Calculated properties

| Formula | Symmetry | System | Method | Result |
|---|---|---|---|---|
| Zr<sub>3</sub>TiIn<sub>2</sub>C<sub>2</sub> | P3m1 | - | r²SCAN | calculated band gap 0.00 eV |
| Nb2NiAl8 | P4/mmm | - | GGA-PBEsol | bulk modulus 128 GPa |
| HgSnN2 | I-42d | - | PET-OMat-S (machine-learned potential) | lowest optical phonon at the zone centre (negative if imaginary) 53.51 cm⁻¹ |
| Rb<sub>2</sub>MgSiS<sub>4</sub> | I-42m | - | HSE06 | calculated band gap 4.65 eV |
| Sc<sub>2</sub>CoIn | P4/mmm | -0.5% (100) biaxial strain | HSE06 | volume 19.4 Å³/atom |
| BiGaS<sub>3</sub> | P2<sub>1</sub>/m | - | LDA | calculated band gap 1.22 eV |
| V3Te | Pm-3n | - | MS-PBEl | calculated band gap 0.00 eV |
| CuAuIn | Imma | - | PET-OMat-S (machine-learned potential) | energy of formation -0.07 eV/atom |
| L12 NbRu<sub>3</sub> | - | +2% axial strain along [001] at fixed cross-section | SCAN+rVV10 | density of states within about 0.2 eV of the Fermi level 1.032 states/eV per atom; mean Fermi velocity 5.056 10⁵ m/s; energy relative to the unstrained cell 7.819 meV/atom; uniaxial stress, positive in tension 8.675 GPa |
| B20 PtAl | P2<sub>1</sub>3 | - | GGA-PBEsol | volume 14.4 Å³/atom |
| Ga<sub>4</sub>NAs<sub>3</sub> | Cm | - | GGA-PBEsol | volume 19.4 Å³/atom |
| MgZn<sub>5</sub>S<sub>3</sub>Se<sub>3</sub> | P3m1 | +1.2% (0001) biaxial strain | OFR2 | energy relative to the unstrained cell 2.321 meV/atom; mean in-plane stress, positive in tension 1.686 GPa |